Computed values

- In₂Al₃GaP₃As₃ (#1): DFT-PBEsol mean atomic volume 23.2 Å³/atom
- Fe₉Al₁₅O₃₂ (#12): DFT (r2SCAN) (remark: not the ground state) unit-cell parameter a 10.09 angstrom, b-axis lattice constant 5.720 angstrom, cell length c 19.10 angstrom, conventional unit cell angle β 100.1 degrees